Calculated properties

gas-phase oxygen transfer IrCp + N2O → IrOCp + N2 / ωB97X-D3(BJ) / Ir-O distance (new bond, first product) 1.71 Å / Mayer's bond order for the new iridium-oxygen bond in the first-listed product 2.10 / partial atomic charge (Hirshfeld) on Ir in product 1 0.16 e
reactant complex of the gas-phase protolysis Ir(acac)(CO)2 + CH3CH(CH3)OH → Ir(CH3CH(CH3)O)(CO)2 + Hacac, singlet; Hacac: acetylacetone (enol), acac: acetylacetonate / ωB97X-D3(BJ) / Ir–O separation for the bond that undergoes scission in the reaction 2.04 Å / Mayer bond order of the Ir–O bond broken in the reaction 0.93 / H–O separation for the bond that undergoes scission in the reaction 0.97 Å / Mayer bond order of the H–O bond broken in the reaction 0.96 / Ir-O internuclear distance for the bond formed in going from reactants to products 4.09 Å / Mayer bond index of the Ir-O bond that the reaction creates 0.00